formula & case & functional & remark & lg(k$_{fwd}$/s⁻¹) at 200 °C & lg(k$_{fwd}$/s⁻¹) at 300 °C & lg(k$_{fwd}$/s⁻¹) at 400 °C & log10 k$_{b}$ (s⁻¹ per site, unit coverages) at 300 °C \\
\hline
reaction CH3C(CH2)C(CH3)CH3* → dmbd* + H* on Ru(0001) & dmbd: 2,3-dimethylbutadiene & harmonic transition-state theory on optB88-vdW//rev-vdW-DF2 & the same calculation in rev-vdW-DF2 missed its lab check on barriers & 9.9 & 10.4 & 10.7 & 5.6 \\